Crystal	Symmetry	Case	Theory	Remark	Result
β-Ga₂O₃	#12	gold incorporated on the gallium sublattice, charge -1, spin 1/2, on the Ga site with 6 O at a mean 2.00 Å, about C1 symmetry, nucleus: O with 2 Ga at 1.80 Å and 1 Au at 2.09 Å, 2.09 Å from the atom with the most spin	r²SCAN on HSE06 geometries	-	¹⁷O CQ 7.41 MHz; ∫(ρ↑ − ρ↓) dV over the atom's Voronoi cell 0.085 electrons
AlN (0001) face with adsorbed fluorine (F/top-layer Al atomic ratio = 0.75)	-	C atom (bonded to H and 2 C; one of 3 alike) of intact adsorbed pyridine, coverage 1.00 per nm²	r²SCAN on r²SCAN+rVV10 geometries	the slab has an unscreened polarization field; a bond of the surface opens	Bader charge on C in the ground state 0.16 e; final-state partial charge on C from Bader analysis, including the charge of the core hole -1.23 e; increase in the adsorbate's Bader electron population with the core hole (an overestimate of the charge transfer) 0.12; max–min spread in initial-state C 1s chemical shifts among like atoms 0.42 eV
rutile SnO₂	#136	rhodium incorporated on the tin sublattice, net spin 1 μB at charge 0 and 0 μB at charge -1	HSE06 + one-dimensional multiphonon theory	other routes probably dominate; such values missed their lab check badly, and real capture can be far faster	direct non-radiative multiphonon capture cross-section for holes at 150 K, defect initially in charge state -1 1.3e-19 cm²; direct non-radiative multiphonon capture cross-section for holes at 450 K, defect initially in charge state -1 5.8e-19 cm²; nonradiative hole capture coefficient at 300 K, direct multiphonon emission, for a centre initially in charge state -1 1.8e-12 cm³/s; activation energy of the hole capture cross section near 300 K for charge state -1 0.05 eV
an extra Mo atom in amorphous SrTiO3	-	charge +3, Fermi level at mid-gap, mean over cells' lowest sites	PBEsol on r²SCAN geometries	not checked against measurements; a learned potential made the glass; this method may prefer other sites	formation energy in the Mo-rich limit (bulk Mo reference) 0.14 eV; solution energy referenced to the isolated Mo atom -6.98 eV
W(110), with half a layer of O in threefold hollows (2×1)	-	band of the rock of CH3 bonded to N (mixed with the antisymmetric N-C stretch of CH3 bonded to N; the 3rd highest in wavenumber of 3 such; 2 modes per cell) at the reacting site after the step SiMe3(NMe2) → SiMe3* + NMe2*, 1.1 nm² cell	GGA-PBEsol	such values missed their lab check in r2SCAN+rVV10; the product may have lower forms	intensity-weighted average harmonic wavenumber 1068 cm^-1
extra O atom at an interstitial site near the amorphous Al₂O₃/amorphous InGaZn₄O₇ interface	-	5.1 Å into the amorphous Al2O3 from interface 1, bonded to 3 Al at charge 0, bonded to 3 Al at charge -2	HISS	one site in one model; the defect moves or rebonds away from this site; not converged with the cell's size; the same calculation in HSE06 missed its lab check	thermodynamic charge-state transition energy (-1/-2) measured from the valence band top of amorphous InGaZn₄O₇ 2.36 eV
the gas-phase dissociative electron attachment e⁻ + LaCl2(OEt) → LaCl(OEt) + Cl⁻	-	-	r²SCAN-D4//ωB97X-D3(BJ)	not checked against measurements	thermodynamic energy threshold E_thr at 0 K 1.68 eV
the transition state of the gas-phase protolysis SiCl2(CH3)(N(CH3)2) + HCl → SiCl3N(CH3)2 + CH4	-	singlet path	ωB97X-D3(BJ)	-	interatomic distance R(Si-C) of the cleaving bond 2.17 angstrom; order of the breaking silicon-carbon bond from Mayer analysis 0.61; interatomic distance R(H-Cl) of the cleaving bond 1.74 angstrom; order of the breaking hydrogen-chlorine bond from Mayer analysis 0.31; r(Si–Cl) for the bond being formed 2.60 angstrom; Mayer bond order of the developing silicon–chlorine bond 0.52